DFT results

* nitrogen substituting for oxygen in amorphous InGaZnO4 generated with a cooling rate of 270 K/ps, O site originally coordinated by Ga (1.84 Å), two Zn (2.05 and 2.18 Å) and In (2.14 Å): HSE06 hybrid DFT (remark: a learned potential made the glass; not checked against measurements, and a related check on crystals missed; the RPA puts such levels lower in energy; one site in one model) charge-state transition level (+/-) under the CBM 1.25 eV